Calculated properties

At the HSE06 ΔSCF on r²SCAN geometries level, an O atom (of a hydroxyl; neighbours In at 2.18 Å (which has 5 O), In at 2.26 Å (4 O); H at 0.975 Å; 0.98 Å from the defect) at interstitial H (charge -1; as a hydroxyl; nearest metals Ga at 2.4 Å, In at 2.5 Å, Zn at 2.6 Å, In at 2.6 Å and Ga at 3.5 Å) in amorphous InGaZnO4 cooled from the melt at 3 K/ps (remark: a learned potential made the glass; metals trap two of the electrons, and in HSE06 such forms are almost never as stable as charge +1; includes a lasting rearrangement of the glass; without the cell's charged background, about 0.2 eV higher per unit of positive charge) shows a core-level O 1s binding-energy shift (relative to its element's mean in the defect-free film) of 0.36 eV.
At the PBEsol ΔSCF on r²SCAN+rVV10 geometries level, an O atom (in C2H8GaHfO3; bonded to H, Hf and Ga) of the adsorbed product of the step Hf-O-H* + GaMe3 → Hf-O-GaMe2* + CH4 (earlier: HfCl4 binds at O-H and loses Cl as HCl, then H2O replaces the grafted group's Cl with OH, releasing HCl (three times)) on (101) surface of α-cristobalite SiO2 with a single-silanol density of 4.9 nm⁻² (surface coverage 0.61 nm⁻²) (remark: not checked against measurements; the product may have lower forms) shows a core-level O 1s binding-energy shift (relative to O bonded to 2 H in gaseous H2O) of -1.64 eV.